Calculated properties

r²SCAN predicts that tetragonal CrPt12Sn3 [P4/mmm] has a resistivity times mean free path along worst axis of 54.3 ×10⁻¹⁶ Ω m² and a spin polarisation of current of 21 %.
r²SCAN gives CaAgIn [Pnma] a resistivity times mean free path along worst axis of 34.2 ×10⁻¹⁶ Ω m².